crystal  symmetry  functional  √⟨u²⟩ per Cartesian component for Ru at 298 K [Å]  √⟨u²⟩ per Cartesian component for O at 298 K [Å]
RuO2  Pa-3  r2SCAN  0.044  0.058